Calculated properties

With r2SCAN+rVV10 shifted to the HSE06 gap, we obtain for K₂PmErTe₄ (space group P2/m, #10) a refractive index at long wavelengths of 2.51, an electronic permittivity of 6.30, a refractive index at 589 nm of 2.83, a birefringence at long wavelengths of 0.183, a birefringence at 589 nm of 0.342 and an onset of direct absorption at 1 per μm of 2.70 eV.
Calculations on Hf₅ZrN₃ (space group C2/m, #12) with r2SCAN yield a resistivity times mean free path along worst axis of 25.3 ×10⁻¹⁶ Ω m².
Calculations on Fr₂NiCl₄ (space group I4/mmm, #139) with HSE06 yield a sizes of the largest moments within atomic spheres (Ni) of 1.69 μB.
With r2SCAN, we obtain for YNb₆Sn₆ (space group P6/mmm, #191) a field gradient Vzz (Y) of -2.98 ×10²¹ V/m², a field gradient's asymmetry (Y) of 0.00, a field gradient Vzz (Nb) of -11.1 ×10²¹ V/m², a field gradient's asymmetry (Nb) of 0.92, a quadrupole coupling size (Nb) of 85.6 MHz and a highest NQR line (Nb) of 13.2 MHz.
Calculations on Li(XeF₂)₃(AsF₆) (space group P2₁, #4) with r2SCAN+rVV10 yield a mean Bader basin volume (Li) of 2.7 Å³, a mean Bader basin volume (As) of 5.0 Å³, a mean Bader basin volume (Xe) of 32.5 Å³ and a mean Bader basin volume (F) of 15.6 Å³.
Calculations on Tl₂Ag₂Se₃S (space group C2, #5) with HSE06 yield a calculated band gap of 0.1 eV.
With HSE06, we obtain for Pb₃FeF₉·H₂O (space group P-1, #2) a calculated band gap of 4.1 eV.
Calculations on ScGeSbO₆ (space group P4₂nm, #102) with HSE06 yield a calculated least direct gap of 3.79 eV, a calculated band gap with spin-orbit coupling of 3.80 eV and a calculated least direct gap with spin-orbit coupling of 3.80 eV.
With r2SCAN, we obtain for Na₃Sc₂InS₆ (space group C2/m, #12) an energy above hull of 17 meV/atom, a cohesive energy of 4.31 eV/atom and a density of 3.15 g/cm³.
Calculations on Ca₂RhIrSi₂ (space group Ibam, #72) with r2SCAN yield a states at the Fermi level per eV per atom of its element (Ca 3d) of 0.50, a states at the Fermi level per eV per atom of its element (Rh 4d) of 0.24, a states at the Fermi level per eV per atom of its element (Ir 5d) of 0.27 and a states at the Fermi level per eV per atom of its element (Si 3p) of 0.30.
Calculations on Ag₂CoCr₂S₆ (space group C2/m, #12) with r2SCAN yield a formation energy of -0.6 eV/atom.
Calculations on Ti₂PdPtGa₂ (space group P-6m2, #187) with r2SCAN yield a formation energy of -0.8 eV/atom.